{"compound": "BeCuLuS3", "space_group": "Cmc21", "method": "HSE06", "calculated electronic band gap [eV]": 2.53}
{"compound": "layered α-lithium aluminate", "method": "r2SCAN0", "calculated min. direct gap [eV]": 10.19, "ρ [g/cm³]": 3.50, "energy relative to competing phases [meV/atom]": -89, "expt.": "density = 3.41 g/cm³ (α)"}
{"compound": "CoP3 (cobalt triphosphide)", "space_group": "Im-3", "method": "r²SCAN", "bulk modulus B0 [GPa]": 158, "expt.": "bulk modulus = 152 GPa (skutterudite)"}
{"compound": "H2O5V5", "space_group": "Cm", "method": "r2SCAN+U+rVV10", "mean atomic volume [Å^3/atom]": 9.8}
{"compound": "Hg2IO", "space_group": "C2/c", "method": "HSE06", "calculated min. direct gap [eV]": 1.78}
{"compound": "AgScP2Se6", "space_group": "P-31c", "method": "r²SCAN", "mean atomic volume [Å^3/atom]": 25.6}
{"compound": "KAgTe", "space_group": "P63/mmc", "method": "r²SCAN", "ρ [g/cm³]": 4.78, "energy relative to competing phases [meV/atom]": -47, "energy of cohesion [eV atom⁻¹]": 2.77}
{"compound": "Ba2Si (dibarium silicide)", "space_group": "P63/mmc", "method": "PBE", "calculated electronic band gap [eV]": 0.00}
{"compound": "Yb4Sn2O", "space_group": "I4/mmm", "method": "r²SCAN", "remark": "the magnetic order is undecided", "maximum local magnetic moment [Bohr magnetons]": 0.32, "magnetic polarization J [T]": 0.00, "absolute value of the spin polarization at EF [%]": 0.0, "energy of the lowest non-ferromagnetic order relative to the ferromagnetic state [meV per magnetic atom]": -6}
{"compound": "LiSb(BF4)F3", "space_group": "Pmn21", "method": "PBE", "magnetic moment per atom [μB per atom]": 0.00}
{"compound": "AlCr3Mg2Te8", "space_group": "P-4m2", "method": "r²SCAN", "formation energy [eV atom⁻¹]": -0.46}
{"compound": "SnTi3", "space_group": "Cmcm", "method": "r²SCAN", "bulk modulus B0 [GPa]": 117}
{"compound": "Eu2GaTaO6", "space_group": "P21/c", "method": "PBE", "magnetic moment per atom [μB per atom]": 0.00}
{"compound": "S3TaTl", "space_group": "Pna21", "method": "r²SCAN", "ρ [g/cm³]": 5.48, "energy relative to competing phases [meV/atom]": 34, "energy of cohesion [eV atom⁻¹]": 4.71}
{"compound": "CoB (cobalt monoboride)", "space_group": "P6/mmm", "method": "r²SCAN", "magnetic moment per atom [μB per atom]": 0.69}
{"compound": "At4Cs2I2Te", "space_group": "I4/mmm", "method": "r2SCAN+rVV10", "magnetic moment per atom [μB per atom]": 0.00}
{"compound": "Cs3CoFeO5", "space_group": "Cmc21", "method": "r2SCAN+U", "formation energy [eV atom⁻¹]": -1.51}
{"compound": "TiOSe", "space_group": "Pmmn", "method": "r2SCAN+rVV10", "formation energy [eV atom⁻¹]": -2.26}
{"compound": "Lu2FeIr3", "space_group": "P63/mmc", "method": "r²SCAN", "formation energy [eV atom⁻¹]": -0.80}
{"compound": "cubic perovskite CsF3Hg", "method": "PBE0", "magnetic moment per atom [μB per atom]": 0.00}
{"compound": "BeCO3 (beryllium carbonate)", "space_group": "Ama2", "method": "G0W0 from r2SCAN", "calculated difference between the direct and fundamental G0W0 band gaps without excitonic effects [eV]": 0.15}
{"compound": "Ba2Fe3NaO7", "space_group": "R3", "method": "the learned potential PET-OMATPES, at its own relaxed structure and not DFT's", "MLIP-relaxed volume [Å^3/atom]": 16.24, "E_f (MLIP energies, MLIP-relaxed geometries) [eV atom⁻¹]": -2.043, "MLIP energy above competing phases (MLIP-relaxed structures) [meV/atom]": 54}
{"compound": "Mn2FeZnC", "space_group": "P4/mmm", "method": "r²SCAN", "formation energy [eV atom⁻¹]": -0.04}
{"compound": "AgLiMnTe2", "space_group": "P-42m", "method": "r²SCAN", "calculated electronic band gap [eV]": 1.07}